{"formula": "monoclinic cupric oxide", "sg": "C2/c", "case": "temperature: 100", "xc": "r2SCAN+U", "remark": "without scattering by spins", "largest eigenvalue of κ_lat (r2SCAN+U, phonon BTE, T = 100 K) [W/(m·K)]": 310.93, "orientation-averaged κ_ph at 100 K with all elements monoisotopic (Boltzmann transport, r2SCAN with a Hubbard U correction) [W/(m·K)]": 289.09, "a-axis lattice thermal conductivity κ_lat at 100 K (r2SCAN+U, phonon BTE) [W/(m·K)]": 305.56, "b-axis lattice thermal conductivity κ_l at T = 100 K from Boltzmann transport theory at the r²SCAN+U level [W/(m·K)]": 264.60, "r²SCAN+U Boltzmann transport lattice thermal conductivity κ_lat along [001] at 100 K [W/(m·K)]": 144.11}